RbCdInI4Br2 (C2), +1.5% biaxial strain in the (001) plane by PBEsol -> E(ε) − E(0) 1.276 meV per atom, average of the two in-plane principal stresses (tension taken as positive) 0.355 GPa
Pt5Cu2Al7 (Cmmm), -2.4% biaxial strain parallel to (001) by PET-OMat-S (machine-learned potential) -> E(ε) − E(0) 4.886 meV per atom, average of the two in-plane principal stresses (tension taken as positive) -2.298 GPa
15R-ZnS, +1.5% [1-100]/[11-20] shear strain by MACE-MPA-0 (machine-learned potential) -> E(ε) − E(0) 0.424 meV per atom, stress in shear 0.445 GPa
Cd5Hg3Se6Te2 (R3m), under uniaxial strain of -1.5% in the [1-100] direction by Stillinger-Weber (force field) -> E(ε) − E(0) 1.243 meV per atom, axial stress under uniaxial loading (tensile positive) -0.878 GPa
Ca6SnSiO2 (P4/mmm), +2.4% (110) biaxial strain, out-of-plane dimension fixed by SOGGA11 -> E(ε) − E(0) 7.141 meV per atom, average of the two in-plane principal stresses (tension taken as positive) 2.292 GPa
hexagonal Cr2N, +3% strain along the [1-100] axis, no transverse cell relaxation by PET-OMat-S (machine-learned potential) -> E(ε) − E(0) 9.071 meV per atom, axial stress under uniaxial loading (tensile positive) 9.645 GPa
Pb2MgCdSn2Se6 (C2), -0.5% biaxial strain parallel to (010) by PBEsol -> E(ε) − E(0) 0.489 meV per atom, average of the two in-plane principal stresses (tension taken as positive) -0.522 GPa
ZrSPo (Pnma), +3% uniaxial strain along [100] by r²SCAN+D3(BJ) -> E(ε) − E(0) 6.377 meV per atom, axial stress under uniaxial loading (tensile positive) 2.349 GPa
Ti5Al2C3 MAX phase, under uniaxial strain of -1% in the [11-20] direction by PET-OMAD-S (machine-learned potential) -> E(ε) − E(0) 1.107 meV per atom, axial stress under uniaxial loading (tensile positive) -2.739 GPa
B19 VPt (Pmma), under uniaxial strain of +2.4% in the [100] direction by r2SCAN (remark: doubtful) -> E(ε) − E(0) 8.910 meV per atom
CeCoGeH (P4/nmm), -0.8% biaxial strain in the (110) plane by r2SCAN -> E(ε) − E(0) 1.512 meV per atom, average of the two in-plane principal stresses (tension taken as positive) -1.738 GPa
Pt8Al (I4/mmm), -3% uniaxial strain along [001] by GFN1-xTB (tight binding) -> E(ε) − E(0) 3.966 meV per atom, axial stress under uniaxial loading (tensile positive) -2.316 GPa